Q: What does r2SCAN+rVV10 give for orthorhombic La2Mg2Te5 (Pmc21)?
A: The ρ_calc is 5.25 g/cc, the energy relative to competing phases is 43 meV per atom and the E_coh per atom is 4.20 eV per atom.